c-BN, vanadium-for-B substitution, charge +1, spin 1/2, about D2d symmetry, nucleus: V with 4 N at 1.79 Å, part of the defect and with the most spin by DD-PBE0 on HSE06 geometries (remark: transition-metal guests' couplings missed their lab check; the orbital term is left out, and may be large) => axial anisotropy (A∥ − A_iso)/2 of the ⁵¹V hyperfine tensor -101 MHz